{"formula": "gas-phase reaction WOBr4 → WOBr3 + Br", "xc": "rev-vdW-DF2//PBE0-D3(BJ)", "remark": "not checked against measurements", "reaction enthalpy at 298 K [kJ mol⁻¹]": 237.3}
{"formula": "gas-phase dissociative electron attachment e⁻ + GeMe3(NMe2) → GeMe3 + NMe2⁻", "xc": "PBE0-D3(BJ)//ωB97X-D3(BJ)", "remark": "not checked against measurements", "E_th (thermochemical, 0 K) [eV]": 2.68}
{"formula": "fluorine substituting for oxygen in amorphous indium gallium zinc oxide (In:Ga:Zn = 3:1:2)", "case": "O site, original bond lengths Zn–O 1.98 Å, Ga–O 2.01 Å, In–O 2.08 and 2.18 Å", "xc": "HISS", "remark": "a learned potential made the glass; not checked against measurements; one site in one model; may include the glass's own relaxation", "transition level ε(+1/−1) measured down from the CBM [eV]": -0.14}
{"formula": "an O vacancy in a stack of amorphous Al2O3 between Mo(110) electrodes with 6.2 more O per nm²", "case": "9.6 Å from the electrode's outer plane at interface 2, in the amorphous Al2O3, at a site bonded to 3 Al, 8.9×10¹³ per cm²", "xc": "r2SCAN", "remark": "one site in one model", "defect charge state with E_F aligned to the electrode Fermi level [e]": 0.00, "shortest distance across the vacancy, Al-Al [Å]": 2.48}
{"formula": "single aluminum adatom on suspended monolayer MoS₂ (1H polytype) without defects", "xc": "RPBE on r2SCAN+rVV10 geometries", "remark": "not checked against measurements", "permeation barrier across the sheet, referenced to the landing site [eV]": 3.80}
{"formula": "bare monoclinic-phase ZrO₂ (1̄11) substrate", "case": "N atom (bonded to 2 C and Hf, and to Zr of the surface; one of 2 alike) of intact adsorbed Hf(NEtMe)4, adsorbed at a surface density of 0.75 × 10¹⁴ per cm²", "xc": "PBEsol ΔSCF on r2SCAN+rVV10 geometries", "remark": "its lab check passed, but had no case like this", "BE(N 1s) relative to E_vac of the surface prior to adsorption (single-line experimental calibration) [eV]": 402.70}
{"formula": "silicon-rich hydrogenated amorphous silicon nitride (SiN:H) with 13% H (modelled as Si52N56H16)", "case": "reaction Si-N + NH3 → Si-NH2 + H-N of one molecule with one Si-N bond, mean over 3 typical bonds", "xc": "r2SCAN+rVV10", "remark": "barely checked against measurements; the glass is a bond-switching model; probably about 0.2 eV too low, to judge by coupled cluster on molecules; many such bonds gave no path; at some sites the attacked bond doesn't fully break; at some sites it includes a lasting rearrangement of the glass; at some sites a higher saddle may lie on the way", "relative TS energy ΔE_TS (w.r.t. the gas-phase reactant and guest-free glass) [eV]": 2.51}
{"formula": "substitutional Ru impurity at a lattice site 1.8 Å beneath the (100) surface of Cu", "xc": "rev-vdW-DF2", "Ru height above the topmost atoms of the clean surface [Å]": -1.69, "shift of Ru from its lattice site [Å]": 0.07, "nearest-neighbor Ru–Cu distance [Å]": 2.54, "Ru Bader charge [e]": -0.20, "largest host-lattice atomic displacement u_max [Å]": 0.07}
{"formula": "CuBe intermetallic", "sg": "Pm3̄m, No. 221", "case": "antiphase domain boundary on (110), displacement vector 1/2[11̄1]", "xc": "r2SCAN", "remark": "rough", "expansion normal to the fault plane [Å]": 0.06}
{"formula": "SiO₂/Si(110) stack", "case": "Si atom (bonded to 4 Si at 2.33 to 2.38 Å; 3.8 Å from the defect's centre; 8.5 Å into the Si from the interface) at a Si vacancy (charge -1; spin moment 1 μB; 6.7 Å into the Si from the interface) in a stack", "xc": "PBEsol ΔSCF on HSE06 geometries", "remark": "atoms' shifts narrowly missed their lab check; one small model of the interface; the frozen core made Si's shifts 12% too large in test molecules", "Si 2p binding energy shift due to initial-state effects, relative to the line averaged over the silicon interior before the defect is introduced [eV]": -0.36, "ΔBE(Si 2p), final-state term, w.r.t. mean line inside defect-free Si [eV]": -0.04}
{"formula": "Si–O bond scission in aqueous Si(OSiH₃)F₂-OSiH₃, a molecular model of SiO₂, by H2O with the aid of H₂SO₄", "case": "extra explicit H2O: 3, etchant: 1 mol/L, preassociated, mechanism: associative", "xc": "r2SCAN-D4/SMD//B3LYP-D4", "remark": "this method missed its lab check", "Gibbs free energy change from the separated reactants to the product complex at 25 °C [kJ mol⁻¹]": 42.6}
{"formula": "otherwise H-covered Ge(001)-2×1 under +1.5% in-plane strain", "case": "reaction Cl* + H* → HCl(g) (recombinative desorption; both atoms leave one Ge atom) with both atoms from the first of two neighbouring top atoms that aren't dimerised (GeH-Cl and GeH-H), in-plane supercell area 2.64 nm²", "xc": "transition-state theory on rev-vdW-DF2//r2SCAN+rVV10", "remark": "r2SCAN+rVV10 missed its lab check on barriers", "log10(k/s⁻¹) at 300 °C": -0.4, "log10(k/s⁻¹) at 400 °C": 1.7, "log10(k/s⁻¹) at 500 °C": 3.3}
{"formula": "Cu₃Al intermetallic", "sg": "Pmmn, No. 59", "case": "V_Cu–V_Al complex, a < b setting", "xc": "r2SCAN", "remark": "this method missed its lab check on diffusion in compounds; its lowest form is 2 × Cu vacancy plus Cu on Al's site; a lower path may exist", "E_m (∥ b) from the lowest metastable minimum on the path [eV]": 0.89, "transition-state energy for migration along the b axis, referenced to the unreconstructed defect [eV]": 0.90, "migration energy along the c axis [eV]": 1.10, "activation energy for diffusion along c (formation + migration), stoichiometric crystal at 300 °C [eV]": 3.40, "migration energy along c, referenced to the lowest-energy metastable state on the migration path [eV]": 0.89, "transition-state energy for migration along the c axis, referenced to the unreconstructed defect [eV]": 0.94}
{"formula": "splitting of chemisorbed SiF₃ into adsorbed SiF₂ and a fluorine adatom on Si-terminated CoSi₂(111)", "xc": "r2SCAN+rVV10//rev-vdW-DF2", "remark": "not checked against measurements", "reaction energy for separately adsorbed reactants and products [eV]": 0.50}
{"formula": "amorphous In-Zn-O with In:Zn = 5:1", "case": "In atom (bonded to 5 O; to 6 O without the defect; 2.85 Å from the defect) at an O vacancy holding one H (charge +1; as H on metal; the missing O was bonded to 4 In and 1 Zn; nearest metals Zn at 1.9 Å, In at 2.4 Å, In at 2.6 Å, In at 2.8 Å and In at 2.8 Å)", "xc": "r2SCAN", "remark": "such values missed their lab check, which had only other elements; a learned potential made the glass", "¹¹⁵In nuclear quadrupole coupling constant (C_Q) [MHz]": 217, "EFG asymmetry parameter η": 0.66}
{"formula": "Cl interstitial in an amorphous Ga-Zn mixed oxide (Ga:Zn = 1:5 by moles of metal)", "case": "charge -1, as a chloride ion, with Cl bonded to Zn at 2.33 Å, Zn at 2.59 Å", "xc": "r2SCAN", "remark": "a learned potential made the glass", "highest harmonic frequency from a partial Hessian of the defect atoms only [cm^-1]": 255, "Bader charge on that Cl atom [e]": -0.68}
{"formula": "Os", "sg": "P63/mmc", "case": "Zr on Os's site at the I2 stacking fault on (0001)", "xc": "r2SCAN", "zirconium Bader net charge at the nearest site to the fault plane [e]": 1.68, "d_NN(Zr), site closest to fault plane [Å]": 2.772, "Q_Bader(Zr), far from the fault [e]": 1.65, "distance between Zr and its closest neighboring atom, far from the fault [Å]": 2.737, "relaxation volume far from the fault [Å³]": 6.0}
{"formula": "hydrogen-containing amorphous carbon (36 at.% H, cell formula C₉₆H₅₄)", "case": "one CH4 molecule, at the minimum-energy site of one simulation cell, centre 2.32 Å from the closest atom of the guest-free glass, closest contact H···H = 1.84 Å", "xc": "rev-vdW-DF2 on r2SCAN+rVV10 geometries", "remark": "not checked against measurements; the glass is a bond-switching model", "incorporation energy relative to the isolated gas species (negative if bound) [eV]": 0.47}
{"formula": "an O vacancy with added 2 H near the interface of amorphous Al2O3 on amorphous InGa3Zn2O8", "case": "1.2 Å into the amorphous Al2O3 from interface 1", "xc": "HISS", "remark": "one site in one model; a nearby site is lower; a lower state of another sort isn't counted; includes a wider rearrangement of the stack; a lower structure may be missing; the passivant doesn't stay bonded at the defect; its depth differs with its charge; not checked against measurements", "energy of reaction for passivation, atoms referenced to H₂ molecules, Fermi energy at midgap of a-InGa₃Zn₂O₈ (negative = exothermic) [eV]": -3.17}
{"formula": "TiSi₂ (titanium disilicide)", "sg": "Fddd, No. 70", "case": "vacancies created by randomly removing Ti atoms, defect-to-lattice-site ratio 6.2:100, corresponding to 19% of the titanium positions", "xc": "PBEsol", "theoretical density [g/cc]": 3.89, "volumetric strain with respect to the ideal crystal with an equal number of sites (error bar of at least 0.5 percentage points) [%]": -1.7}
{"formula": "the reaction H2* → 2 H* on Al/Ni-terminated NiAl(110) precovered with 8.5 Cl per nm²", "case": "0.94 nm² cell", "xc": "rev-vdW-DF2", "remark": "this method missed its lab check on clean surfaces' barriers", "reaction barrier measured from the adsorbed reactant [eV]": 0.73, "reverse reaction barrier with respect to separately adsorbed products [eV]": 0.19, "E_TS − E(gas-phase reactant) [eV]": 0.68, "transition-state destabilization relative to the clean surface, both energies referenced to the gas (positive = less stable) [eV]": 0.51}
{"formula": "Heusler ScNi2Sn", "sg": "Fm-3m", "case": "r2SCAN structure", "xc": "r2SCAN", "average Fermi velocity [×10⁵ m/s]": 4.19}
{"formula": "a (001) superlattice of rutile TiO2 and SnO2", "case": "2 and 1 cation planes in turn, stress-free", "xc": "r2SCAN+rVV10", "remark": "not checked against measurements; the rutile cell can't hold a distortion that may lower it", "energy above the phase-separated mixture of 0.667 rutile TiO₂ and 0.333 rutile SnO₂ [meV per formula unit]": 87.7}
{"formula": "O adatom on Mo(110) already carrying 10.7 F atoms/nm²", "case": "slab cell with a surface area of 1.12 nm²", "xc": "rev-vdW-DF2", "remark": "the layer has a lower arrangement that the search missed", "shortest O-Mo distance (adsorbate O, surface Mo) [Å]": 2.00}
{"formula": "gaseous CHF=CF", "case": "name: 1,2-difluorovinyl radical", "xc": "r2SCAN-D4//ωB97X-D3(BJ)", "remark": "this method's mean absolute error is over its lab check's limit", "electron affinity (adiabatic) [eV]": 1.79}
{"formula": "adsorbed Zr atom on the Al termination of P6/mmm Zr₄Al₃(0001)", "case": "bulk-truncated surface, most stable termination", "xc": "PBEsol", "remark": "the same calculation in r2SCAN missed its lab check on pure metals' adatoms; may include the magnetism of the slab's underside; uses lower magnetic states in which it wasn't relaxed", "saddle-point energy for migration relative to the initial site [eV]": 1.94, "total activation energy of diffusion (E_form + E_mig), stoichiometric crystal at 300 °C [eV]": 2.66}
{"formula": "reactant complex of the gas-phase reaction Mo(MeCp)(CO)2(NO) + SiH(NH2)3 → MoH(CO)2(NO) + Si(NH2)3(cyclo[C(CH3)CHCHCHCH])", "case": "singlet; second reactant: a molecular model of a hydride on nitride; surface modeled: silicon nitride", "xc": "PW6B95-D3(BJ)//ωB97X-D3(BJ)", "remark": "not checked against measurements", "relative enthalpy ΔH at 298 K (isolated reactants taken as zero) [kJ mol⁻¹]": -22.2}
{"formula": "a-InGaZnO₄ (low density, 5.53 g/cc)", "case": "In atom (bonded to 4 O; to 5 O without the defect; 3.86 Å from the defect) at interstitial H (charge -1; as H on metal; nearest metals Ga at 1.6 Å, Zn at 1.7 Å, Ga at 3.1 Å, Ga at 3.1 Å and Ga at 3.1 Å)", "xc": "r2SCAN", "remark": "not checked against measurements; a learned potential made the glass; usually not the lowest form at this charge; without the cell's charged background, about 0.2 eV higher per unit of positive charge; with the core hole its sign may differ", "initial-state In 1s binding energy relative to the average for indium in the defect-free film [eV]": 0.71, "initial-state In 1s core-level binding energy shift relative to the same atom in the defect-free structure [eV]": 0.29}
{"formula": "In₂O₃ in the amorphous phase", "case": "In atom (bonded to 6 O; 3.83 Å from the defect) at interstitial H (charge -1; as H on metal; nearest metals In at 1.9 Å, In at 1.9 Å, In at 2.7 Å, In at 2.7 Å and In at 3.4 Å)", "xc": "HSE06 on r2SCAN geometries", "remark": "such values missed their lab check, which had only other elements; a learned potential made the glass; usually not the lowest form at this charge; includes a lasting rearrangement of the glass", "¹¹⁵In nuclear quadrupole coupling constant (C_Q) [MHz]": 258}
{"formula": "alpha-aluminum(III) oxide", "sg": "R3̄c, No. 167", "case": "substitutional Gd on the Al site (Gd(Al))", "xc": "DD-RSH-CAM", "remark": "a charge may not be stable; the host's gap may be too wide; the carriers may be the host's own; 4f levels left out", "transition level ε(+1/0) measured from the VBM [eV]": 1.80, "transition level ε(+1/0) measured down from the CBM [eV]": 8.18}
{"formula": "complexation reaction [TiOF₄]²⁻ + HF = [TiF₅(OH)]²⁻ in water", "xc": "r2SCAN-D4/SMD//B3LYP-D4 with 12 explicit outer waters", "remark": "not checked against measurements, and ωB97M-V/SMD's mean absolute error on binding constants is 1.8 log units", "base-10 logarithm of the equilibrium constant at 25 °C": 5.8}
{"formula": "amorphous phase of In-Ga-Zn-O with 5:1:6 cation stoichiometry", "case": "In atom (bonded to 5 O; 2.60 Å from the defect) at interstitial H (charge -1; as a hydroxyl; nearest metals In at 2.6 Å, Zn at 2.6 Å, In at 2.7 Å, Zn at 2.7 Å and In at 2.8 Å)", "xc": "r2SCAN", "remark": "not checked against measurements; a learned potential made the glass; the structure isn't a minimum in HSE06; it may ionize in a larger cell; metals trap two of the electrons, and in HSE06 such forms are almost never as stable as charge +1; without the cell's charged background, about 0.2 eV higher per unit of positive charge; with the core hole its sign may differ", "initial-state In 1s binding energy relative to the average for indium in the defect-free film [eV]": -0.01, "initial-state In 1s core-level binding energy shift relative to the same atom in the defect-free structure [eV]": 0.25}